When NiPdPtFe (Amm2) is calculated with BEEF-vdW, the D(E) averaged from about 0.4 eV below to about 0.4 eV above E$_{F}$ is 0.943 states/eV per atom, the DOS spin polarization near E$_{F}$ is -58.78 % and the largest atomic spin magnetic moment is 3.130 μB.